Calculated properties

| Crystal | Space group | System | Method | Remark | Result |
|---|---|---|---|---|---|
| tetragonal Ni₂TiSc | No. 123 | Pt_{Ni}, 25% Pt-doped | OFR2 | - | mean density of states in a window of roughly ±0.4 eV centred on EF 0.872 states/eV per atom |
| orthorhombic AlCu₃Ni₄ | No. 25 | - | SOGGA | - | mean density of states in a window of roughly ±0.4 eV centred on EF 0.805 states/eV per atom |
| SrCuGe | P4/nmm | - | GGA-PBEsol | - | mean density of states in a window of roughly ±0.4 eV centred on EF 0.507 states/eV per atom |
| hexagonal NbB₂ | - | S_{B}, sublattice concentration 1/16 | HSE12s | - | mean density of states in a window of roughly ±0.4 eV centred on EF 0.351 states/eV per atom |
| trigonal SnPtCa | No. 157 | Ga_{Sn}, sublattice concentration 1/9 | HSE03 | - | mean density of states in a window of roughly ±0.4 eV centred on EF 0.384 states/eV per atom |
| triclinic Ca₈Sr₃Ba₃ | No. 2 | Vac_{Ca}⁰ (next to 2 Ba, 6 Ca and 4 Sr), cell size N_atoms = 28 | r²SCAN+rVV10 | - | mean density of states in a window of roughly ±0.4 eV centred on EF 1.278 states/eV per atom |
| hexagonal Al₂Pt₃Mg₃ | No. 193 | Vac_{Al}⁰, cell size N_atoms = 32 | BEEF-vdW | - | mean density of states in a window of roughly ±0.4 eV centred on EF 0.404 states/eV per atom |
| hexagonal Bi₂CuZr₆ | No. 189 | Pb_{Bi}, 25% Pb-doped | DFT-LDA | - | mean density of states in a window of roughly ±0.4 eV centred on EF 0.961 states/eV per atom |
| Cr4TiSe8 | P-3m1 | - | DFT-LDA | - | mean density of states in a window of roughly ±0.4 eV centred on EF 0.572 states/eV per atom; spin polarization near the Fermi level 54.92 %; largest local magnetic moment (spin contribution) 2.791 μ_B |
| tetragonal AlZn₃La₂Ge₄ | No. 115 | Cd_{Zn} (5-fold site), 16.7% Cd-doped | GGA-PBEsol | doubtful | mean density of states in a window of roughly ±0.4 eV centred on EF 0.438 states/eV per atom |
| tetragonal NpOSe | No. 129 | P_{Se}, sublattice concentration 1/8 | GGA-PBEsol | doubtful | mean density of states in a window of roughly ±0.4 eV centred on EF 1.708 states/eV per atom; spin polarization near the Fermi level 95.22 % |
| WPt5 | R32 | - | SOGGA | - | mean density of states in a window of roughly ±0.4 eV centred on EF 0.853 states/eV per atom |
| hexagonal CoRuTa | No. 194 | Vac_{Ta}⁰, cell size N_atoms = 36 | AM05 | - | mean density of states in a window of roughly ±0.4 eV centred on EF 1.014 states/eV per atom; spin polarization near the Fermi level -8.75 %; total magnetic moment per cell 2.698 μ_B; largest local magnetic moment (spin contribution) 0.983 μ_B |
| rhombohedral GaIr₃Y₂ | No. 166 | - | vdW-DF-cx | - | mean density of states in a window of roughly ±0.4 eV centred on EF 0.641 states/eV per atom |
| Cu2I3 | Cc | - | HSE06 hybrid DFT | - | mean density of states in a window of roughly ±0.4 eV centred on EF 0.715 states/eV per atom |
| orthorhombic AlPd₅Mg₂ | No. 55 | - | HSEsol | - | mean density of states in a window of roughly ±0.4 eV centred on EF 0.178 states/eV per atom |
| trigonal Al₆Cu₂CoRu | No. 156 | Al_{Ru}⁰, cell size N_atoms = 40 | HSE12s | - | mean density of states in a window of roughly ±0.4 eV centred on EF 0.210 states/eV per atom |
| orthorhombic CuZrGe | No. 62 | Hf_{Zr}, sublattice concentration 1/8 | HSEsol | - | mean density of states in a window of roughly ±0.4 eV centred on EF 0.312 states/eV per atom |
| tetragonal BiPd₅As | No. 123 | Bi_{Pd}⁰ (11-fold site), cell size N_atoms = 28 | GGA-PBEsol | - | mean density of states in a window of roughly ±0.4 eV centred on EF 0.534 states/eV per atom |
| cubic Ni₃Ta | No. 223 | Cu_{Ni}, sublattice concentration 1/24 | HSE06 hybrid DFT | - | mean density of states in a window of roughly ±0.4 eV centred on EF 0.489 states/eV per atom |
| TiWRu3Co3 | P-4m2 | neutral Co-on-Ru antisite (next to 6 Co, 2 Ru, 2 Ti and 2 W), 32-atom cell | r2SCAN meta-GGA | - | mean density of states in a window of roughly ±0.4 eV centred on EF 1.037 states/eV per atom |
| rhombohedral Co₇Ti₄Ge₃Si₃ | No. 160 | Au_{Co} (12-fold site), sublattice concentration 1/14 | HSE06 hybrid DFT | doubtful: the cells may differ in a second way, such as a distortion that only some of them made, so their differences needn't come from the stated change | mean density of states in a window of roughly ±0.4 eV centred on EF 0.401 states/eV per atom |
| cubic PdSe₂ | - | Cr_{Pd}, sublattice concentration 1/8 | r2SCAN meta-GGA | - | mean density of states in a window of roughly ±0.4 eV centred on EF 0.558 states/eV per atom; spin polarization near the Fermi level -1.26 %; total magnetic moment per cell 2.622 μ_B; largest local magnetic moment (spin contribution) 3.108 μ_B |
| trigonal Ni₅Ru₂Ge₂Si₂ | No. 156 | Co_{Ni} (next to 1 Ge, 3 Ni, 6 Ru and 4 Si), sublattice concentration 1/15 | r²SCAN+SOC | - | mean density of states in a window of roughly ±0.4 eV centred on EF 0.610 states/eV per atom |